{"formula": "the aqueous conversion of [WO(C6H4O2)(OH)2(H2O)] (distorted octahedral, singlet, ligand bound by 2 phenolic O) to [WO(C6H4O2)(OH)2] (square pyramidal, singlet, ligand bound by 2 phenolic O)", "case": "balanced by liquid water; ligand, in any protonation state: catecholate", "xc": "PBE0-D3(BJ)/SMD//B3LYP-D4 with no outer waters", "remark": "not checked against measurements", "standard Gibbs free energy change at 25 °C [kJ mol⁻¹]": 10.1}